DFT results

Within PBE-D3, Mg2(acetylenedicarboxylate)(terephthalate)(dabco) is found to have an E$_b$(NF$_3$) of 17.2 kJ mol⁻¹, an E$_b$(CHF$_3$) of 37.2 kJ mol⁻¹, a ρ$_{calc}$ of 0.719 g/cm3 and a maximum diameter of a sphere that can diffuse through of 5.8 Å. Within r²SCAN, orthorhombic AgPd$_2$LuSr [Pmmn, no. 59] is found to have a crystal density of 8.65 g/cm3, an energy relative to competing phases of 48 meV per atom, an E$_{coh}$ per atom of 4.08 eV per atom and a Fermi-level density of states of 0.44 per eV per atom. Nb5Sn3Ge [P63/mcm] was studied in a learned potential, on a structure that the potential relaxed and DFT didn't, where its volume after relaxation with a machine-learning interatomic potential instead of DFT equals 18.37 A^3/atom, its E$_f$ (MLIP energy and geometry, not DFT-relaxed) equals -0.317 eV per atom and its machine-learned force field energy above the hull of competing phases (MLFF-optimised geometry, not optimised by DFT) equals 36 meV per atom. Within r²SCAN, hexagonal InPtTm [P$\bar{6}$2m, no. 189] is found to have a ΔH$_f$ of -1.14 eV per atom. Within r²SCAN, tetragonal Pd$_2$YSi$_2$ [I4/mmm, no. 139] is found to have a mean atomic volume of 17.0 A^3/atom. Within HSE, monoclinic LuK$_3$I$_6$ [C2, no. 5] is found to have a calculated minimum direct band gap of 4.85 eV. Within r2SCAN+rVV10, a (100) slab of stishovite (silicon(IV) oxide) [P4$_2$/mnm, no. 136] is found to have an ionization potential (semilocal DFT) of 8.86 eV and an electron affinity E$_{ea}$ calculated with a semilocal XC functional of 2.31 eV. Experimentally, SiO2 (amorphous) has an ionisation energy of 9.4 eV. Experimentally, SiO2 (phase not stated) has an electron affinity of 0.9 eV. rhombohedral MgBi$_2$S$_4$ [R$\bar{3}$m, no. 166] was studied in r2SCAN+rVV10, where its ΔH$_f$ equals -0.76 eV per atom.